DFT results

DD-PBE0 on HSE06 geometries run on α-Al2O3, vacancy–chlorine defect pair (V_Al–Cl_O), charge -1, spin 1/2, about C1 symmetry, nucleus: Cl with 3 Al at 2.18 to 2.37 Å, part of the defect, 2.63 Å from the atom with the most spin (remark: the isotropic part lacks core polarization) finished: ³⁵Cl isotropic hyperfine coupling constant = 40.8 MHz, anisotropic ³⁵Cl hyperfine parameter b (A∥ = a + 2b) = 10.8 MHz
PBEsol on HSE06 geometries run on 4H-SiC (P63mc), Cl on C's site next to a vacancy of C, 4H polytype, charge +2, spin 1/2, on the quasi-cubic site of C and the quasi-cubic site of C, about C1 symmetry, nucleus: Cl with 3 Si at 2.23 to 2.29 Å, part of the defect, 3.59 Å from the atom with the most spin (remark: the isotropic part lacks core polarization; in a test radical the isotropic part was over 25% off the all-electron value) finished: ³⁵Cl isotropic hyperfine coupling constant = -4.30 MHz, anisotropic ³⁵Cl hyperfine parameter b (A∥ = a + 2b) = -0.32 MHz
DD-PBE0 on HSE06 geometries run on C (#227), substitutional chlorine dopant, charge +1, spin 1, about C2v symmetry, nucleus: Cl with 4 C at 1.69 to 2.03 Å, part of the defect, 2.03 Å from the atom with the most spin (remark: the isotropic part lacks core polarization) finished: ³⁵Cl isotropic hyperfine coupling constant = 265 MHz, anisotropic ³⁵Cl hyperfine parameter b (A∥ = a + 2b) = -9.35 MHz